Simulation summary

trigonal Te (space group P3₁21, No. 152), interstitial Si
functional: DFT-HSE06
nearest-neighbour Si–Te distance, charge state +2: 2.53 Å
nearest-neighbour Si–Te distance, charge state +1: 2.45 Å
nearest-neighbour Si–Te distance, charge state 0: 2.49 Å
nearest-neighbour Si–Te distance, charge state -2: 2.41 Å